Formula; Symmetry; Theory; Result
AlCrW2O8; P2/c; r²SCAN+U; "electrons per atom (filled shells, O 2p) 5.0; band centre from the valence band top (filled shells, O 2p) -4.58 eV"
Ba2BiInTe5; #36; r²SCAN+rVV10; "mean Bader charge (Ba) 1.42 e; mean Bader charge (Bi) 0.84 e; mean Bader charge (In) 0.78 e; mean Bader charge (Te) -0.89 e"
Sr2Au4ZnSn3; P-4m2; r²SCAN; formation energy -0.58 eV per atom
Ba2OS; #31; r²SCAN+rVV10; volume 26.9 Å³ per atom
ScMgRu; Cmcm; r²SCAN; "nearest neighbours (Mg–Ru) 2.70 Å; nearest neighbours (Sc–Ru) 2.76 Å"
Cs2NaVS4; #11; r²SCAN+rVV10 shifted to the HSE06 gap; "refractive index at 589 nm (at 22° from a) 2.33; refractive index at 589 nm (along b) 2.37; refractive index at 589 nm (at 22° from c) 2.38"
K2Lu(CO3)(PO4); #11; r²SCAN shifted to the HSE06 gap; "onset of direct absorption at 1 per μm 7.29 eV; computed onset above band gap 1.05 eV; onset of direct absorption at 10 per μm 8.14 eV; direct absorption at 589 nm 0.00 per μm; efficiency of an ideal solar cell 0.5 μm thick by direct absorption 0.0 %"
CrCoAlB2; Amm2; r²SCAN; "elastic constant (C44) 138 GPa; elastic constant (C55) 124 GPa; elastic constant (C66) 189 GPa"
Ba2In6Ga3; #189; r²SCAN; "states at the Fermi level per eV per atom of its element (Ba 5d) 0.56; states at the Fermi level per eV per atom of its element (In 5s) 0.10; states at the Fermi level per eV per atom of its element (In 5p) 0.29; states at the Fermi level per eV per atom of its element (Ga 4s) 0.082; states at the Fermi level per eV per atom of its element (Ga 4p) 0.18"
SnSb3Se6; P21/m; r²SCAN+rVV10; states at Fermi level with spin-orbit coupling 0.32 per eV per atom
Ba4GeSi; #166; r²SCAN; "bulk over shear modulus 1.88; longitudinal sound speed 3.01 km/s; transverse sound speed 1.68 km/s; mean sound speed 1.87 km/s; Debye temperature 159 K; minimum lattice thermal conductivity 0.29 W/(m K)"
PdAu6Zn; #139; r²SCAN; "absorption of a small sphere in water (400 to 700 nm) 26 μm²/μm³; absorption of a small sphere in water (700 to 1350 nm) 3.9 μm²/μm³"